{"compound": "PtSiSb", "space_group": "Pbca", "method": "DFT-r2SCAN", "ε_elec from r2SCAN": 25.50}